[rev-vdW-DF2] clean Si(001)-2×1, band of the symmetric Ge-H stretch of GeH3 bonded to Ge (one mode per cell) at the reacting site after the step GeH4(g) → GeH3* + H* (at neighbouring atoms of two dimers in one row (bare Si and bare Ge)), 2.4 nm² cell (remark: the product may have lower forms): average bond length for the stretching mode = 1.541 angstrom